Simulation summary

Crystal; Symmetry; Case; Method; Remark; Result
BaMnAl3; Pm-3m; neutral aluminum vacancy, cell size N_atoms = 40; DFT-LDA; -; "electronic DOS in a window of about ±0.4 eV centered on the Fermi energy 0.529 states/eV per atom; spin polarisation in the vicinity of the Fermi level -7.37 %"
In2GaAs2Sb; Pmm2; neutral arsenic vacancy (site 1 of 4), 24-atom supercell, referenced to the pure elements; HSE; doubtful: it includes the strain energy of another functional's geometry; E_form 2.8 eV
Mg14CuBi; P-6m2; manganese substituting for magnesium (next to 12 Mg), 1 out of 28; GGA-PBEsol; -; substitution energy E_sub 0.9 eV
In7P5As2; I-4m2; Pb substituting for In (site 2 of 4), 1 in 14; r2SCAN+rVV10; doubtful; substitution energy E_sub 1.5 eV
In3GaP2As2; P-4m2; Cd substituting for In (site 3 of 3), 1 in 12; HSE; -; "calculated maximum bandgap in the neighbourhood of the Fermi energy 0.687 eV; calculated highest occupied to lowest unoccupied eigenvalue gap 0.000 eV"
Nb6VPd; I4/mmm; (100) surface, 9.1 Å film; optB88-vdW; -; calculated band gap 0.0 eV
VPtGa; Cmcm; neutral platinum vacancy, 24-atom supercell, referenced to the pure elements; PET-OMat-S (machine-learned potential); -; E_form 1.8 eV
CeAl2Ge2 (10-11) surface; P-3m1; d_slab = 9.7 Å; r²SCAN; -; "electronic DOS in a window of about ±0.2 eV centered on the Fermi energy 0.859 states/eV per atom; spin polarisation in the vicinity of the Fermi level 63.45 %; largest atomic spin magnetic moment 1.043 μ_B"
SrV3O8 (100) surface; C2/m; d_slab = 8.6 Å; GGA-PBEsol; -; surface energy 1.1 J/m²
CoPt (001) surface; P4/nmm; d_slab = 21.7 Å; r²SCAN; -; "electronic DOS in a window of about ±0.2 eV centered on the Fermi energy 0.868 states/eV per atom; spin polarisation in the vicinity of the Fermi level -63.70 %; largest atomic spin magnetic moment 2.132 μ_B"
LiBC4N4; P-43m; Al substituting for B, 1 in 4; revPBE0; -; "calculated maximum bandgap in the neighbourhood of the Fermi energy 8.587 eV; calculated highest occupied to lowest unoccupied eigenvalue gap 8.587 eV"
MgPd2Ag6 (001) surface; C2/m; d_slab = 6.0 Å; EAM (force field); -; surface energy 1.3 J/m²